Cs3TlCl4 (P4/mmm) by r²SCAN+rVV10 -> bulk modulus B 23 GPa
AuLa2Si2 (C2/m) by r²SCAN -> crystallographic density Dx 7.22 g/cm^3, ΔE vs. competing phases 29 meV per atom, cohesive energy 4.98 eV/atom, electronic DOS g(EF) 0.47 per eV per atom
Y2(CO3)3 (Amm2) by r²SCAN -> cell volume per atom 13 Å3/atom
Ba4F2Fe3GaLa2O12 (P4mm) by r²SCAN+U -> shear modulus G 59 GPa, elastic modulus 152 GPa
As6Ir7Mg4 (Im-3m) by r²SCAN -> magnetic moment per atom 0.0 μB per atom
BaLa2N40Si28 (P1) by r²SCAN -> bulk modulus B 169 GPa
CTi2(01-11) surface (P-3m1) by r²SCAN -> work function φ 4.0 eV
BaLa2Te4 (I-42d) by HSE06 -> theoretical minimum direct energy gap 1.89 eV, theoretical Eg^SOC 1.60 eV
LuMg2Rh2(001) surface (I4/mmm) by r²SCAN -> work function φ 3.1 eV
Ca2AgZn3As4 (P-3m1) by r²SCAN -> shear modulus G 28 GPa, elastic modulus 73 GPa
C8GeSi7 (P3m1) by r²SCAN -> theoretical bandgap 2.7 eV
CoPd2 (I4/mmm) by r²SCAN -> crystallographic density Dx 10.90 g/cm^3, ΔE vs. competing phases -9 meV per atom, cohesive energy 4.32 eV/atom, electronic DOS g(EF) 0.68 per eV per atom
Ag2MgPbS4 (I-4) by r²SCAN -> magnetic moment per atom 0.0 μB per atom
NbRbSe2 (P2_1/m) by r²SCAN+rVV10 -> cell volume per atom 24 Å3/atom
AgKMo3O10 (Pnma) by r²SCAN+U, with faces that a learned potential relaxed and DFT didn't -> 5 nm particle formation energy from slabs optimized with a machine learning potential rather than DFT -1.765 eV/atom
Ag16Al15S8Se24Tl (P1) by r²SCANh -> theoretical Eg^SOC 2.13 eV, crystallographic density Dx 4.87 g/cm^3, ΔE vs. competing phases 8 meV per atom
Ni30OsSi9(211) surface (I4/m) by RPBE (remark: on the Ni15OsSi4 side of (211), next to Ni and Os) -> RPBE energy barrier for dissociative chemisorption of N2(g) 1.68 eV, dissociation barrier of adsorbed N2 (RPBE) 2.22 eV, N2 dissociation TS energy (RPBE) 1.68 eV, E_ads(dissociated N2, adjacent fragments, RPBE) -0.35 eV
B4Cd4Hf3 (P-3m1) by r²SCAN -> crystallographic density Dx 10.30 g/cm^3, cohesive energy 4.97 eV/atom, electronic DOS g(EF) 0.252 per eV per atom
CaSnN2 (Fdd2) by r²SCAN+rVV10 -> magnetic moment per atom 0.0 μB per atom
Al2Mg5Se4Te4 (I-4m2) by r²SCAN+rVV10 -> ΔHf -1.0 eV/atom
CsS6TaTi2(0001) surface (P-6c2) by r²SCAN -> surface formation energy 0.2 J m-2
Li6Ba2SrTe6 (R-3) by r²SCAN+rVV10 -> crystallographic density Dx 4.29 g/cm^3, ΔE vs. competing phases 17 meV per atom, cohesive energy 3.60 eV/atom
AuB7Fe7 (Cmcm) by r²SCAN (remark: the magnetic order is undecided) -> magnetic moment per atom 0.9 μB per atom
La6CuW2O13Cl5 (P-1), (1-10) surface by r²SCAN (remark: on (1−10), next to La and O) -> r2SCAN H2(g) dissociative chemisorption barrier 0.16 eV, Ea(H2* dissociation, r2SCAN) 0.29 eV, r²SCAN transition state energy for dissociative chemisorption of H2 0.16 eV, adsorption energy ΔE_ads of H2 dissociated into neighboring fragments, calculated with r2SCAN 0.10 eV
LaO32Rb31SrTi7 (P1) by r²SCANh -> theoretical bandgap 2.9 eV
GaO6ScTiZn (P-1) by r²SCAN, of the electrons alone, at long wavelengths -> birefringence Δn 0.125, n 2.089
Al2S4Zn (I-4) by r²SCAN, without spin-orbit coupling, over all directions -> me* 0.46 mₑ
InIrMg2O8Te(100) surface (C2) by r²SCAN -> surface formation energy 0.8 J m-2
CaLi2Mg10N12Sr3Y2 (C2/m) by r²SCAN -> shear modulus G 84 GPa, elastic modulus 201 GPa
As2CsOTi2 (P4/mmm) by r²SCAN -> crystallographic density Dx 4.86 g/cm^3, ΔE vs. competing phases 1 meV per atom, cohesive energy 4.65 eV/atom, electronic DOS g(EF) 0.38 per eV per atom
Al16Hf6Pd7 (Fm-3m) by r²SCAN -> theoretical bandgap 0.0 eV
Li2HgSiO4 (Pc) by r²SCAN -> ΔHf -2.1 eV/atom